Calculated properties

Within mBJ, Hg3 Pb2 Rb2 S8 (space group P-1, #2) is found to have a computed Eg (direct) of 1.724 eV. Within AM05, Ba1 Pb3 S4 (space group Cmmm, #65) (remark: doubtful) is found to have a direction-averaged hole mass mh (harmonic mean) of 0.162 m₀. Lu2Co2O3Se2 (space group I4/mmm) was studied in DFT-PBEsol (remark: not the ground state), where its volume equals 14.4 A^3/atom. Within ωB97X, oxygen (space group P42/mnm, #136) is found to have a net magnetic moment μ of 1.00 μ_B/atom. Within DFT (LDA), Al1 C2 Ru1 Zr4 (space group P-6m2, #187) is found to have a computed VBM–CBM gap of 0.00 eV. Within DFT (LDA), Mg1 Ni1 O6 Sn2 (space group R3, #146) (spin-paired calculation) (remark: doubtful: it includes the strain energy of another functional's geometry) is found to have a ΔE relative to the ferromagnetic (FM) start of 745.1 meV per Ni atom. UCo2Ni2Pb (space group Imm2) was studied in AM05 (remark: doubtful: the average over energy may be far from the value at the Fermi level itself, and can even change the other way), where its density of electronic states g(E) within roughly 0.2 eV on either side of the Fermi level equals 1.293 states/eV per atom. Hf1 Ir1 Sb1 (space group P-42m, #111) was studied in optPBE-vdW, where its density of electronic states g(E) within roughly 0.4 eV on either side of the Fermi level equals 0.361 states/eV per atom and its E − E(F-43m ordering) equals 238.5 meV per atom.